DFT results

crystal; symmetry; method; volume per atom [Å³/atom]
rhombohedral P2ScZr; R-3m, rhombohedral; PET-OMAD-S (machine-learned potential); 17.9